Simulation summary

crystal & symmetry & system & theory & remark & aluminum-27 nuclear quadrupole coupling eQV_zz/h [MHz] & spin density integrated over the atom's Voronoi cell [electrons] \\
\hline
wurtzite AlN & P6$_3$mc & complex of a Mg dopant on an Al site and a C dopant on a N site, charge +1, spin 1/2, about C1 symmetry, nucleus: Al with 3 N at 1.86 to 1.88 Å and 1 C at 1.93 Å, 1.93 Å from the atom with the most spin & PBEsol on HSE06 geometries & this charge is never the stable one & 5.44 & 0.008 \\
alpha-Al$_2$O$_3$ & R-3c & complex of a Mg dopant on an Al site and a Ga dopant on an Al site, charge +1, spin 1, about C1 symmetry, nucleus: Al with 6 O at 1.82 to 1.99 Å, 6.59 Å from the atom with the most spin & DD-PBE0 on HSE06 geometries & - & -2.56 & -0.009 \\